Calculated properties

HSE06@PBE predicts that a (111) slab of cubic SrF2 (16.9 Å thin film) has a calculated Eg of 8.37 eV.

DFT (PBEsol) predicts that a (11-20) slab of trigonal InAlN2 (space group #156) (6.6 Å thin film) has a calculated Eg of 1.16 eV. Measurements on Al0.5In0.5N (alloy, wurtzite, P63mc) find an optical gap of 2.56 eV (film, sputtered on sapphire, degenerate n-type 10^20-10^21 cm-3, Burstein-Moss shifted).